Calculated properties

Sr$_7$Mg$_{16}$NiP$_{16}$ [Cm] was studied in r2SCANh, where its mean atomic volume equals 22.9 Å^3/atom.
Within DFT-r2SCAN, Ni$_6$CuZn$_3$ [P2$_1$/m] is found to have a mean atomic volume of 11.2 Å^3/atom.